Simulation summary

orthorhombic Cd2Sn2S3Te (Pmmm) was studied in PBE, where its average volume per atom equals 25 Å^3/atom. Within PBE, an isolated sheet of TaSe2 (tantalum diselenide) (under an in-plane biaxial strain of +2.4%) is found to have an E_vac − EF of 5.5 eV.